Formula, Case, Functional, Wiberg bond index (WBI) for the Ge-Ge bond to the departing group, IAO partial charge of the central Ge [e], IAO-derived partial atomic charge on the Ge being displaced [e], Wiberg bond order of the Ge–F bond being formed
first transition state in the aqueous cleavage of the Ge-Ge bond of Ge(GeH3)(OH)2-GeH3 (a cluster model of germanium) by F⁻, "3 further explicit waters, etchant at 1 mol/L, direct path with no adduct; at this point: Ge-F forms and Ge-Ge breaks", ωB97M-V/SMD//B3LYP-D4, 0.10, 1.34, -0.41, 0.54